First-principles data

KSr2VO5 in I4/mcm, No. 140 by PBEsol => bulk modulus 65 GPa
SmCo2P2 in Pnma by r²SCAN => bulk modulus 157 GPa
double perovskite Ba2YBiO6 by r²SCAN+rVV10 => bulk modulus 133 GPa
Zr3Te4 in P-3m1, No. 164 by r²SCAN+rVV10 => bulk modulus 50 GPa
CuAl2VN4 in Pmn21, No. 31 by r²SCAN => bulk modulus 195 GPa
Ta2BSe2 in R-3m, No. 166 by r²SCAN+rVV10 => bulk modulus 77 GPa
Sr2PdBON in P4/nmm, No. 129 by r²SCAN+rVV10 => bulk modulus 107 GPa
Pt4CuAg3 in P2/m, No. 10 by r²SCAN+rVV10 => bulk modulus 201 GPa
Y3Ge2Sb in Pmmn by r²SCAN => bulk modulus 73 GPa
copper tantalum telluride in Fmm2, No. 42 by r²SCAN+rVV10 => bulk modulus 41 GPa
Cu7Si6O18 in R3, No. 146 by r²SCAN => bulk modulus 83 GPa
CsCuSc2S4 in P2/m by r²SCAN+rVV10 => bulk modulus 64 GPa
In31TcO32 in P4mm, No. 99 by r²SCAN => bulk modulus 94 GPa
Sr3Cu2Mo4O16 in P-1 by r²SCAN+U => bulk modulus 66 GPa
ordered In0.5Ga0.5As in P-42c, No. 112 by r²SCAN+rVV10 => bulk modulus 67 GPa
In2VO4(AsO4) in Amm2, No. 38 by r²SCAN => bulk modulus 85 GPa